formula; symmetry; case; method; remark; result
the asymmetric 35.4° grain boundary (1 -4 1)/(-11 -4 5) (Σ27) in fluorite CoSi2; -; -; PBEsol; "not checked against measurements; may depend on the cell's size"; grain boundary energy 1.34 J/m²
zinc-blende SiGe; F-43m; Hg on Si's site, an ordered alloy, charge -2, atom: Ge with 3 Si at 2.37 Å and 1 Hg at 2.51 Å, 2.5 Å from the defect; HSE06 ΔSCF on r2SCAN geometries; "such values missed their lab check; one k-point can split like atoms by about 0.3 eV"; EB(Ge 2p) − EB(Ge 2p, perfect crystal) -1.16 eV
gas-phase reaction cyclo[C(CHCH3)CHCHCHCH] → cyclo[C(CHCH2)CHCHCHCH] + H; -; -; RPBE//PBE0-D3(BJ); -; reaction enthalpy at 298 K 308.6 kJ mol⁻¹
reaction Si(CH3)(N(C(CH3)(NCH(CH3)2))(CH(CH3)2))* → iPr-amd* + SiCH3* on Co(0001); -; iPr-amd: N,N'-diisopropylacetamidinate; RPBE//rev-vdW-DF2; not checked against measurements; energy change of the surface reaction, each species adsorbed on its own -0.26 eV
As2Se3; C2/m, No. 12; substitutional tungsten on the arsenic site, 4i site, CN = 6 (Se), d_avg = 2.68 Å, optimal growth limit for incorporation, with μ_W − μ_W(elemental) = -1.43 eV and μ_As − μ_As(elemental) = 0 eV; r2SCAN+rVV10 with HSE06 band edges; not checked against measurements; "defect formation energy at the valence band maximum (q = -3) 4.35 eV; defect formation energy at the valence band maximum (q = -4) 5.34 eV; formation energy (EF = Eg/2) 1.53 eV"
reaction of adsorbed N,N'-dimethylacetamidinate with adsorbed NH3 to give adsorbed N,N'-dimethylacetamidine and adsorbed NH2 on Rh(111); -; HMe-amd: N,N'-dimethylacetamidine, Me-amd: N,N'-dimethylacetamidinate; harmonic transition-state theory on RPBE//rev-vdW-DF2; -; "base-10 logarithm of the per-site forward rate constant in s⁻¹ at 200 °C and unit coverages -0.3; base-10 logarithm of the per-site forward rate constant in s⁻¹ at 300 °C and unit coverages 1.6; base-10 logarithm of the per-site forward rate constant in s⁻¹ at 400 °C and unit coverages 2.8; log10 of the backward rate constant in site⁻¹ s⁻¹ at 300 °C and unit coverages 9.9"
AlMe2(OiPr) adsorbed on bare MgO(100); -; molecular adsorption, coverage 0.71 nm⁻²; RPBE-D3//r2SCAN+rVV10; "not checked against measurements; counts from the monomer, though the vapour can be largely dimers"; electronic adsorption energy ΔE_ads, exothermic negative -2.56 eV
diamond cubic Si; -; substitutional tungsten impurity; HSE06; a charge may not be stable; "highest stable defect charge state 0.00 e; minimum stable charge state -1 e"
amorphous SiO2 with 4.1 OH per 100 Å² of surface; -; "reaction O-[C3H9Si]* + Si2Cl6 → O-Si(SiCl3)Cl2* + [C3H9Si]Cl at a full inhibitor layer of (dimethylamino)trimethylsilane (bound by SiMe3(NMe2) + H* → SiC3H9* + C2H7N; 2.8 per nm²), 1.45 nm² supercell"; ωB97M-V//r2SCAN+rVV10; "not checked against measurements; one patch of a glass that a learned potential made; the slab has a lower form"; "final-state energy with products adsorbed, relative to reactants at infinite separation -0.46 eV; ΔEr for non-interacting reactants going to non-interacting products -0.07 eV"
amorphous In-Ga-Zn oxide (In:Ga:Zn = 1:3:2); -; O atom (bonded to 1 In and 3 Zn at 1.94 to 2.17 Å), defect-free, quenched sample 1; r2SCAN with semicore states; "such values missed their lab check; a learned potential made the glass"; C_Q (e²qQ/h) of ¹⁷O 1.47 MHz
polar orthorhombic (Pca21) HfO2 with Al on 12.5% of the cation sites, Si on 6.25% of the cation sites and compensating vacancies on 3.12% of the O sites; -; stress-free, one quasi-random Hf26Al4Si2O62 cell; r2SCAN+rVV10; -; "⟨ε^S⟩, static relative permittivity 23.1; static dielectric constant for E ∥ a (long axis), clamped cell 17.9; strain-clamped static dielectric constant εbb 24.1; polar-axis (c) static dielectric constant, strain-clamped 27.3"
formation of the HfCl(OH)⁺/OH⁻ ion pair in electron collisions with free HfCl(OH)2 molecules; -; -; B2GP-PLYP-D3(BJ)//ωB97X-D3(BJ); not checked against measurements; Eth (thermochemical, 0 K) 10.88 eV